Simulation summary

| Crystal | Case | Theory | ∫(ρ↑ − ρ↓) dV over the atom's Voronoi cell [electrons] |
|---|---|---|---|
| silicon | substitutional sulfur, charge +1, spin 1/2, about C3v symmetry, nucleus: Si with 3 Si at 2.35 Å and 1 S at 2.42 Å, 3.97 Å from the atom with the most spin | PBEsol on HSE06 geometries | 0.085 |
| beta-silicon nitride | aluminum at the silicon position, charge 0, spin 1/2, about Cs symmetry, nucleus: Si with 4 N at 1.73 to 1.74 Å, 4.25 Å from the atom with the most spin, mean of 2 alike | PBEsol on HSE06 geometries | -0.001 |